Computed values

1. Br$_4$Cs$_6$S (R-3c): r²SCAN+rVV10 V/N 45 A^3/atom
2. Br$_3$Fr$_2$O$_2$Rb$_5$ (I4/mmm): r²SCAN+SOC VB spin splitting 0.00 meV, α (VB spin splitting) 0.00 eV Å, spin-splitting energy ΔE (CB) 0.00 meV, spin-splitting strength α in the conduction band 0.00 eV Å